Simulation summary

r2SCAN+rVV10 gives the reaction Si-C + H2 → Si-H + H-C of one molecule with one Si-C bond in amorphous organosilica (SiCOH) with a quarter of its siloxane linkages replaced by Si-CH₂-Si (represented by Si₃₂C₁₆O₄₈H₃₂) (product geometry, one site chosen for a low TS energy (before reaction: bond length 1.86 Å, Si under attack bound to 1 O and 3 C, departing C bound to 2 H and 2 Si at 99°, 107° and 132° from the bond)) (remark: the glass is a bond-switching model) a Si(attacked)–C(leaving) distance of 3.18 Å, a r(Si_attacked–H_mol) for the molecule's attacking atom of 1.48 Å, a distance between the molecule's attacking and transferred hydrogen atoms of 2.34 Å and a distance between the leaving-group carbon and the transferring hydrogen of 1.09 Å. r2SCAN+rVV10 predicts that the reaction Si-CH3 + HBr → Si-Br + CH4 of one molecule with one Si-CH3 bond in hydrogenated amorphous silicon carbonitride (SiCN:H) with 39% H (modelled as Si36N22C28H54) (at one 1.86 Å bond picked as typical, with the attacked Si bonded to 2 N and 2 C, and the leaving C to 3 H and 1 Si at angles of 110°, 110° and 113° to the bond, with the molecule beside it, before it reacts) (remark: the glass is a bond-switching model) has a Si(attacked)–C(leaving) distance of 1.86 Å, a Si–Br_mol distance at the attacked Si of 4.57 Å, a distance of the transferred hydrogen atom from the molecule's bromine atom of 1.46 Å and a distance between the leaving-group carbon and the transferring hydrogen of 3.03 Å.